DFT results

1. tetragonal BaCu₂SiS₄ (space group I4̄2m, #121): r2SCAN wavenumber of the lowest-lying optical phonon at the Brillouin zone centre (negative if imaginary) 48.82 1/cm, average ε_∞ 6.341, n_∞ (orientational average) 2.518
2. rhombohedral InB₄P₅ (space group R3m, #160): PET-OMat-S (machine-learned potential) wavenumber of the lowest-lying optical phonon at the Brillouin zone centre (negative if imaginary) 24.58 1/cm
3. tetragonal VGeP (space group I4mm, #107): PBEsol wavenumber of the lowest-lying optical phonon at the Brillouin zone centre (negative if imaginary) 187.6 1/cm
4. tetragonal AgGa₂PSe₂ (space group I4̄m2, #119): PBEsol wavenumber of the lowest-lying optical phonon at the Brillouin zone centre (negative if imaginary) 32.42 1/cm, κ_l,avg (300 K) 2.181 W/(m·K), lattice contribution to the thermal conductivity normal to the c axis at room temperature 2.798 W/(m·K), isotopically pure lattice thermal conductivity κ_pure at room temperature, averaged over x, y and z 2.200 W/(m·K)
5. cubic HfZnCuAl (space group F4̄3m, #216): HSE06 wavenumber of the lowest-lying optical phonon at the Brillouin zone centre (negative if imaginary) 137.2 1/cm
6. tetragonal W₃VGeSi₇ (space group P4mm, #99): PBEsol wavenumber of the lowest-lying optical phonon at the Brillouin zone centre (negative if imaginary) 88.92 1/cm, phonon-limited basal-plane resistivity at room temperature 18.38 uOhm cm, phonon resistivity ρ_ph parallel to c at room temperature 42.85 uOhm cm, electron-phonon coupling strength λ 0.167, 300 K electron mean free path 15.74 nm
7. chalcopyrite CdSiP₂, +1.2% strain applied along the [110] axis: PBEsol wavenumber of the lowest-lying optical phonon at the Brillouin zone centre (negative if imaginary) 64.10 1/cm
8. tetragonal rutile SnO₂: PET-MAD-S 1.6 (machine-learned potential) wavenumber of the lowest-lying optical phonon at the Brillouin zone centre (negative if imaginary) 116.6 1/cm
9. rhombohedral Mg₃AlGaSe₆ (space group R3m, #160): PBEsol wavenumber of the lowest-lying optical phonon at the Brillouin zone centre (negative if imaginary) 21.50 1/cm
10. orthorhombic In₄AsSb₃ (space group Pmm2, #25): PET-OMat-S (machine-learned potential) wavenumber of the lowest-lying optical phonon at the Brillouin zone centre (negative if imaginary) 30.58 1/cm
11. trigonal Na₂LiRhH₆ (space group P3̄m1, #164): PET-MAD-S 1.6 (machine-learned potential) wavenumber of the lowest-lying optical phonon at the Brillouin zone centre (negative if imaginary) 130.9 1/cm
12. Na2SrMgBi2 (space group P-4m2): MACE-MPA-0 (machine-learned potential) wavenumber of the lowest-lying optical phonon at the Brillouin zone centre (negative if imaginary) 40.62 1/cm
13. RbNiSe2 (space group I-4m2): PET-OMat-S (machine-learned potential) wavenumber of the lowest-lying optical phonon at the Brillouin zone centre (negative if imaginary) 79.25 1/cm
14. hexagonal KZnP (space group P6₃/mmc, #194): HSE06 wavenumber of the lowest-lying optical phonon at the Brillouin zone centre (negative if imaginary) 57.34 1/cm
15. tetragonal Cu₄P (space group I4/m, #87): PBEsol wavenumber of the lowest-lying optical phonon at the Brillouin zone centre (negative if imaginary) 89.79 1/cm
16. rhombohedral CdHg₃S₃Se (space group R3m, #160): PBEsol wavenumber of the lowest-lying optical phonon at the Brillouin zone centre (negative if imaginary) 19.95 1/cm, κ_l,avg (300 K) 0.979 W/(m·K), lattice contribution to the thermal conductivity normal to the c axis at room temperature 1.151 W/(m·K), isotopically pure lattice thermal conductivity κ_pure at room temperature, averaged over x, y and z 0.987 W/(m·K)
17. tetragonal In₅As₄Sb (space group I4̄, #82): r2SCAN wavenumber of the lowest-lying optical phonon at the Brillouin zone centre (negative if imaginary) 56.65 1/cm, κ_l,avg (300 K) 14.80 W/(m·K), lattice contribution to the thermal conductivity normal to the c axis at room temperature 15.02 W/(m·K), κ_L along the c axis at room temperature 14.36 W/(m·K), isotopically pure lattice thermal conductivity κ_pure at room temperature, averaged over x, y and z 14.83 W/(m·K)
18. antiperovskite La₃AlC: PBEsol wavenumber of the lowest-lying optical phonon at the Brillouin zone centre (negative if imaginary) -100.2 1/cm
19. rhombohedral MgBeZn₂Te₄ (space group R3m, #160): r2SCAN wavenumber of the lowest-lying optical phonon at the Brillouin zone centre (negative if imaginary) 34.28 1/cm
20. monoclinic CaBi₂ (space group P2₁/m, #11), using the CaSb₂ cell parameters: LDA wavenumber of the lowest-lying optical phonon at the Brillouin zone centre (negative if imaginary) 40.29 1/cm
21. monoclinic Zn₃AsI₃ (space group Pm, #6): PBEsol wavenumber of the lowest-lying optical phonon at the Brillouin zone centre (negative if imaginary) 33.60 1/cm, average ε_∞ 6.396, n_∞ (orientational average) 2.529
22. PtNi5 (space group P4/mmm), on the lattice of CoNi5: r2SCAN wavenumber of the lowest-lying optical phonon at the Brillouin zone centre (negative if imaginary) 89.95 1/cm
23. rhombohedral CsRhTe₂ (space group R3̄m, #166): r2SCAN wavenumber of the lowest-lying optical phonon at the Brillouin zone centre (negative if imaginary) 51.62 1/cm
24. Mo2STe3 (space group P-3m1), -3% biaxial strain in the (0001) plane: rVV10 wavenumber of the lowest-lying optical phonon at the Brillouin zone centre (negative if imaginary) 15.11 1/cm
25. monoclinic Ca₂Ge₂PAs₃ (space group C2, #5): PBEsol wavenumber of the lowest-lying optical phonon at the Brillouin zone centre (negative if imaginary) 49.43 1/cm
26. tetragonal InRu₂Al₃ (space group P4/mmm, #123): r2SCAN wavenumber of the lowest-lying optical phonon at the Brillouin zone centre (negative if imaginary) 85.82 1/cm
27. monoclinic Rb₂NaInBr₄ (space group P2/m, #10): SevenNet-l3i5 (machine-learned potential) wavenumber of the lowest-lying optical phonon at the Brillouin zone centre (negative if imaginary) 27.74 1/cm
28. SrNiSi (space group P4/nmm): HSE06 wavenumber of the lowest-lying optical phonon at the Brillouin zone centre (negative if imaginary) 76.58 1/cm
29. trigonal Hg₅ZnSe₂Te₄ (space group P3m1, #156): PBEsol wavenumber of the lowest-lying optical phonon at the Brillouin zone centre (negative if imaginary) 15.02 1/cm
30. monoclinic Ga₂Al₃O₈ (space group C2/m, #12), -1% (010) biaxial strain: r2SCAN wavenumber of the lowest-lying optical phonon at the Brillouin zone centre (negative if imaginary) 161.5 1/cm
31. MgHg3S4 (space group P-43m): r2SCAN wavenumber of the lowest-lying optical phonon at the Brillouin zone centre (negative if imaginary) 19.52 1/cm
32. tetragonal TaRh₂Al (space group P4/mmm, #123): LDA wavenumber of the lowest-lying optical phonon at the Brillouin zone centre (negative if imaginary) 133.5 1/cm